DFT results

HSE06 run on wurtzite AlN (space group P63mc, no. 186), vacancy-Y pair (V_N–Y_Al), charge -2, spin 1/2, about Cs symmetry, nucleus: Al with 3 N at 1.93 to 1.99 Å, 2.84 Å from the atom with the most spin, mean of 2 alike (remark: the isotropic part lacks core polarization) finished: principal ²⁷Al hyperfine value (smallest in size) = 284 MHz, principal ²⁷Al hyperfine value (middle in size) = 291 MHz, principal ²⁷Al hyperfine value (largest in size) = 336 MHz